DFT results

Crystal	Symmetry	System	Functional	Result
Mg8Ru5Os3B32	Pm, monoclinic	gap: HSE06, wavelength: 248, period: 100, width: 30, height: 150	r2SCAN, with independent particles	film's refractive index n at 248 nm 2.66; film's extinction coefficient k at 248 nm 2.10
KMnCrO4F	Pna21	-	r2SCAN meta-GGA	density 3.06 g/cm³; energy above competing phases 88 meV/atom; cohesive energy 4.73 eV/atom